Computed values

1. amorphous SiO2 with a surface OH density of 4.1 nm⁻², etch step (*O)SiF3 + HF(g) + iPrOH(g) → *OH + CH3(CH(CH3)(OH))(g) + SiF4(g) (HF breaking the last Si-O back bond, with iPrOH as the proton's relay; once the site has reacted with 2 HF), at the Si atom initially coordinated to three F at 1.56, 1.57 and 1.57 Å and one O at 1.60 Å, breaking the 1.60 Å bond, 1.45 nm² supercell: r2SCAN+rVV10 (remark: one patch of a glass that a learned potential made; one site of one small amorphous model; the surface is metastable, as it has a lower form) length of the new O-H bond in the product 0.98 Å